GGA-PBEsol predicts that rutile titanium(IV) oxide (P4$_{2}$/mnm) (+2.4% biaxial strain in the (001) plane) (remark: without LO-TO splitting) has a maximum zone-center phonon frequency (no LO-TO splitting) of 752 1/cm. Measurements on unstrained TiO2 (rutile, P42/mnm) find a highest zone-centre phonon of 826 cm⁻¹ (B2g, highest Raman-active mode).